DFT results

## hexagonal molybdenum monocarbide (P-6m2), Ni incorporated on the Mo sublattice (Ni_Mo)
DFT-r2SCAN results
Bader charge on Ni: 0.46 e
magnetic moment on the Ni atom: 0 μB
V_rel: -2.4 Å3
shortest nickel-carbon distance: 2.23 Å
shortest nickel-molybdenum distance: 2.77 Å

## clean NiSi(010) slab (Miller indices referred to the Pnma cell with b shortest), surface Ni atom (bonded to H and 5 Si, and to Si of the adsorbate; 0.2 Å above the adsorbate-free surface's top heavy atom) beside intact adsorbed SiH3(NEt2), at a coverage of 0.89/nm²
r²SCAN on r²SCAN+rVV10 geometries results
remark: the thin slab distorts; the surface is metastable, as it has a lower form
Ni Bader charge (ground state): -0.18 e
final-state Bader charge of Ni, including the core-hole charge: 0.14 e

## interstitial Ni in amorphous MgSiO₃, charge state 0, averaged over cells
DFT-r2SCAN results
remark: a learned potential made the glass
Bader charge of nickel (Ni) at the beginning of the diffusion hop: -0.06 e
M_tot (initial state of migration): 0.0 μB
distance between Ni and the closest neighboring atom in the initial configuration for migration: 1.85 Å
glass strain energy at the initial minimum of the migration path: 0.65 eV